DFT results

## gaseous GeF3Br, name: bromotrifluorogermane
ωB97M-V//ωB97X-D3(BJ) results
Ge 4s component of the MO hosting the attached electron after geometry relaxation of the anion: 34 %
Br 4p component of the MO hosting the attached electron after geometry relaxation of the anion: 31 %
F 2p component of the MO hosting the attached electron after geometry relaxation of the anion: 17 %
Ge 4p component of the MO hosting the attached electron after geometry relaxation of the anion: 12 %
√⟨r²⟩ of the excess-electron orbital at the anion's equilibrium structure: 2.0 angstrom